{"compound": "hexagonal ThOsAlH2(11-24) slab", "space_group": "P6_3/mmc", "method": "DFT-r2SCAN", "work function [eV]": 3.72}